Computed values

- trigonal In$_{2}$AlNSb$_{2}$ (space group P3m1): r2SCAN energy of formation -0.03 eV/atom
- orthorhombic ordered In$_{0.4}$Ga$_{0.6}$N (space group Imm2): PBEsol energy of formation -0.30 eV/atom